DFT results

We ran SCAN+rVV10 on Bi2 Ge2 Se3 Te3 (Cm) and found that its energy of mixing from GeBiTe3 and GeBiSe3 in the P-31m structure is 8.139 meV/atom.